Computed values

Task: estimate the rev-vdW-DF2 result for TiCl4* on TiSi2(131) (C54 phase, Si/Ti termination, cell with a < b < c).
Answer: d(Ti_ads–Si_surf), shortest 2.50 Å, shortest Ti(adsorbate)–Ti(surface) bond length 3.01 Å, d(Cl_ads–Ti_surf), shortest 2.40 Å, d(Cl_ads–Si_surf), shortest 2.48 Å and longest intra-adsorbate Ti-Cl bond length 2.83 Å